Simulation summary

[B3LYP-D4/C-PCM with 12 explicit outer waters] aqueous [Cd(H3SiO4)(OH)(H2O)4], octahedral, singlet, ligand bound by 1 O, protonated at O ×3; ligand, in any protonation state: silicate: average distance between Cd and the ligand's coordinating O = 2.268 angstrom, Cd–O(H) bond length (avg.) = 2.272 angstrom, average Cd–OH₂ bond length = 2.403 angstrom, hydrogen-bond number NHB (donor: solute, acceptor: outer waters) = 10, number of H-bonds accepted from outer-shell waters = 8